Simulation summary

r²SCAN predicts that LiCa7V8O16 in C2/m has a G-modulus of 96 GPa and an elastic modulus (E) of 237 GPa.

r²SCAN gives ordered K0.25Na0.75Li3SiO4 in I4/m a G-modulus of 40 GPa and an elastic modulus (E) of 102 GPa.

r²SCAN gives Sc2TiN3 in P-3m1 a G-modulus of 186 GPa and an elastic modulus (E) of 444 GPa.

r²SCAN gives BaNdEuNbO6 in P-1 a G-modulus of 61 GPa and an elastic modulus (E) of 158 GPa.

r²SCAN predicts that TiFeGe2 in Pbam has a G-modulus of 79 GPa and an elastic modulus (E) of 198 GPa.

r²SCAN predicts that CaNi3Zn2 in P6/mmm has a G-modulus of 59 GPa and an elastic modulus (E) of 151 GPa.

r²SCAN predicts that Cd31CoO16Te16 in C2 has a G-modulus of 15 GPa and an elastic modulus (E) of 42 GPa.

r²SCAN predicts that CuBe2GaS4 in I-42m has a G-modulus of 52 GPa and an elastic modulus (E) of 131 GPa.

r²SCAN predicts that palladium monogermanide in P4/nmm has a G-modulus of 46 GPa and an elastic modulus (E) of 125 GPa.

r²SCAN gives Li3ScCl6 in C2 a G-modulus of 14 GPa and an elastic modulus (E) of 34 GPa.

r²SCAN gives Heusler Ni2NbGa a G-modulus of 49 GPa and an elastic modulus (E) of 137 GPa.

r²SCAN predicts that VAu5 in C2/m has a G-modulus of 33 GPa and an elastic modulus (E) of 91 GPa.

r²SCAN gives ordered Zr0.2Ti0.8C in I4/m a G-modulus of 180 GPa and an elastic modulus (E) of 435 GPa.

r²SCAN gives MgCuAl2 in Cmcm a G-modulus of 54 GPa and an elastic modulus (E) of 135 GPa.

r²SCAN predicts that Ta24W7Cu in Fm-3m has a G-modulus of 64 GPa and an elastic modulus (E) of 174 GPa.

r²SCAN predicts that Mn5Co6Al in Cmmm has a G-modulus of 126 GPa and an elastic modulus (E) of 314 GPa.

r²SCAN gives GdRhTe in Pnma a G-modulus of 26 GPa and an elastic modulus (E) of 71 GPa.

r²SCAN gives ErPt2Si2 in P4/nmm a G-modulus of 31 GPa and an elastic modulus (E) of 87 GPa.

r²SCAN gives potassium barium phosphate in Pnma a G-modulus of 31 GPa and an elastic modulus (E) of 80 GPa.

r2SCAN+rVV10 predicts that Sc3Sb2Se in Immm has a G-modulus of 48 GPa and an elastic modulus (E) of 118 GPa.

r²SCAN gives spinel HgAl2Se4 a G-modulus of 27 GPa and an elastic modulus (E) of 73 GPa.

r2SCAN+rVV10 predicts that BaCuAs2 in Cmcm has a G-modulus of 32 GPa and an elastic modulus (E) of 83 GPa.

r²SCAN predicts that HfIrSi in Pnma has a G-modulus of 124 GPa and an elastic modulus (E) of 314 GPa.

r2SCAN+rVV10 gives SmRhBi in Pnma a G-modulus of 35 GPa and an elastic modulus (E) of 96 GPa.

r²SCAN gives Hf2Nb2C3 in C2/m a G-modulus of 146 GPa and an elastic modulus (E) of 357 GPa.

r²SCAN predicts that TiReB in P-62m has a G-modulus of 147 GPa and an elastic modulus (E) of 374 GPa.

r²SCAN predicts that SmRuGe in P4/nmm has a G-modulus of 50 GPa and an elastic modulus (E) of 127 GPa.

r²SCAN predicts that CoGa3 in P42/mnm has a G-modulus of 71 GPa and an elastic modulus (E) of 175 GPa.

r²SCAN gives Ho2Mo2C3 in C2/m a G-modulus of 110 GPa and an elastic modulus (E) of 271 GPa.

r2SCAN+rVV10 predicts that Li2TlBr5 in Cm has a G-modulus of 4 GPa and an elastic modulus (E) of 10 GPa.

r²SCAN predicts that Ta2B in I4/mcm has a G-modulus of 193 GPa and an elastic modulus (E) of 465 GPa.

r2SCAN+rVV10 gives Ca6N2Te3 in R-3c a G-modulus of 35 GPa and an elastic modulus (E) of 86 GPa.